an SnS-type monolayer of SiGeS2 (Si and S above, Ge and S below), relaxed from a polar start; DFT-r2SCAN (remark: not checked against measurements; another form is lower than the polar one); lattice constant along the armchair axis 4.773 Å; lattice constant along the zigzag axis 3.419 Å; thickness between its outer atomic planes 2.56 Å; polar displacement of the metals along the armchair axis 0.823 Å; electrostatic potential step (vacuum above minus below) -0.686 V
single layer SnSiSe2 of SnS type (upper: Si and Se, lower: Sn and Se), structure relaxed starting from a polar configuration; DFT-PBEsol (remark: not checked against measurements; another form is lower than the polar one); lattice constant along the armchair axis 4.307 Å; lattice constant along the zigzag axis 3.972 Å; thickness between its outer atomic planes 2.66 Å; polar displacement of the metals along the armchair axis 0.340 Å; in-plane 2D polarization 328 pC/m; electrostatic potential step (vacuum above minus below) -0.780 V